{"formula": "Ag1 Br8 K1 La2", "sg": "P2/m", "xc": "r2SCAN+rVV10", "formation energy per atom [eV atom⁻¹]": -1.8}
{"formula": "ordered TiGe₀.₂₅Si₀.₇₅", "sg": "P2₁/m", "xc": "DFT (r2SCAN)", "average interband ε₂ between 800 and 2500 nm": 40}
{"formula": "Au2 Ba1 Pd3", "sg": "P6/mmm", "xc": "DFT (r2SCAN)", "number of electrons in occupied 5p states per Ba atom": 6.0, "Ba 5p-band center vs. EF (occupied states) [eV]": -13.02, "number of electrons in occupied 4d states per Pd atom": 9.5, "Pd 4d-band center vs. EF (occupied states) [eV]": -2.00, "number of electrons in occupied 5d states per Au atom": 9.7, "Au 5d-band center vs. EF (occupied states) [eV]": -4.01}
{"formula": "Co3 Cu2 Mn3 O16", "sg": "Cm", "xc": "r2SCAN+U", "average volume per atom [Å^3/atom]": 10}